Computed values

4L MoS2 (AbA/BcB/AbA/BcB), bottom-up stacking notation, uppercase anions / optB86b-vdW (remark: not checked against measurements) / in-plane lattice constant held at the single-layer value: 3.161 Å / binding energy per interface between layers: 25.22 meV/Å^2 / Δφ (electrostatic potential in vacuum, above minus below): -59.2 mV / P_2D (out of plane, positive upward): -0.524 pC/m